Calculated properties

crystal	symmetry	case	theory	remark	result
Pt2Ag3	I4/mmm	-	DFT (LDA)	-	density of states within about 0.2 eV of the Fermi level 0.503 states/eV per atom
Hf2CSe	P63/mmc, #194	-	DFT (LDA)	-	density of states within about 0.2 eV of the Fermi level 0.164 states/eV per atom
calcium lanthanum iridium arsenide (CaLaIr4As4)	P4/mmm, #123	biaxial ε∥ = +4.5%, (001) plane	DFT-PBEsol	doubtful	density of states within about 0.2 eV of the Fermi level 0.761 states/eV per atom
GeSe	P63/mmc, #194	-	OFR2	-	density of states within about 0.2 eV of the Fermi level 0.207 states/eV per atom; mean Fermi velocity 4.604 10⁵ m/s
indium gold antimonide (InAu2Sb)	P21/m, #11	-	DFT (LDA)	-	density of states within about 0.2 eV of the Fermi level 0.445 states/eV per atom
V4CrCo3	P4/mmm	-1% biaxial strain in the (001) plane	DFT-PBEsol	-	density of states within about 0.2 eV of the Fermi level 1.010 states/eV per atom; spin polarisation near the Fermi level 50.39 %; largest spin moment on one atom 1.191 μB; energy relative to the unstrained cell 2.447 meV/atom; mean in-plane stress, positive in tension -3.096 GPa
niobium indium gallium carbide (Nb4InGaC2)	P-6m2, #187	-	revTPSS	-	density of states within about 0.2 eV of the Fermi level 0.433 states/eV per atom
TaNbW6	P4/mmm	+3% biaxial strain in the (001) plane	r²SCAN-L	doubtful: the k-mesh, or the interpolation on it, may be too coarse	density of states within about 0.2 eV of the Fermi level 0.402 states/eV per atom
Nb2Ni intermetallic	I4/mcm, #140	-	r²SCAN+rVV10	-	density of states within about 0.2 eV of the Fermi level 1.109 states/eV per atom
Mg2ZrAu	I4/mmm	on the lattice of Mg2ZrCu	hybrid DFT (HSE06)	-	density of states within about 0.2 eV of the Fermi level 0.465 states/eV per atom
zirconium iridium nickel silicide (Zr2IrNi3Si4)	P-4m2, #115	-	DFT (LDA)	-	density of states within about 0.2 eV of the Fermi level 0.406 states/eV per atom
Ti4IrAl5	P4/mmm	-	r²SCAN+rVV10	-	density of states within about 0.2 eV of the Fermi level 0.749 states/eV per atom
manganese sulfide (Mn2S3)	R-3c, #167	-	AM05	-	density of states within about 0.2 eV of the Fermi level 0.576 states/eV per atom; largest spin moment on one atom 2.140 μB
calcium iron boride (CaFe2B2)	I4/mmm, #139	at p = 2 GPa	DFT (r2SCAN)	-	density of states within about 0.2 eV of the Fermi level 0.409 states/eV per atom; spin polarisation near the Fermi level -66.69 %; largest spin moment on one atom 1.146 μB
PdHg2	C2/m	-	DFT (r2SCAN)	-	density of states within about 0.2 eV of the Fermi level 0.321 states/eV per atom
Sc2Au2In3 intermetallic	C2/m, #12	-	DFT (LDA)	-	density of states within about 0.2 eV of the Fermi level 0.415 states/eV per atom
Rb2CuNiCl6	P-3m1	-	DFT-PBEsol	doubtful: the average over energy may be far from the value at the Fermi level itself, and can even change the other way	density of states within about 0.2 eV of the Fermi level 0.741 states/eV per atom
ordered HgTe0.5S0.5	P4/mmm, #123	-	WC	-	density of states within about 0.2 eV of the Fermi level 0.494 states/eV per atom; mean Fermi velocity 6.587 10⁵ m/s
yttrium nickel tin oxide (Y2NiSnO6)	P4/mmm, #123	-	DFT-PBEsol	-	density of states within about 0.2 eV of the Fermi level 0.198 states/eV per atom; spin polarisation near the Fermi level 14.47 %
Sr6AlInO2	Fm-3m	+0.75% biaxial strain in the (001) plane	DFT-PBEsol	-	density of states within about 0.2 eV of the Fermi level 0.969 states/eV per atom; energy relative to the unstrained cell 0.262 meV/atom; mean in-plane stress, positive in tension 0.301 GPa
SnZn4SeTe4	I4/mmm	-	DFT (r2SCAN)	-	density of states within about 0.2 eV of the Fermi level 0.266 states/eV per atom
MnRu3Ga4 intermetallic	P4/mmm, #123	-	rMS-RPBEl	-	density of states within about 0.2 eV of the Fermi level 0.672 states/eV per atom; spin polarisation near the Fermi level -3.26 %; largest spin moment on one atom 2.854 μB
Ni3GeS4	Pmm2, #25	-	N12	-	density of states within about 0.2 eV of the Fermi level 0.778 states/eV per atom
molybdenum chloride (MoCl3)	Pm-3m, #221	-	DFT-PBEsol	-	density of states within about 0.2 eV of the Fermi level 1.094 states/eV per atom; mean Fermi velocity 4.172 10⁵ m/s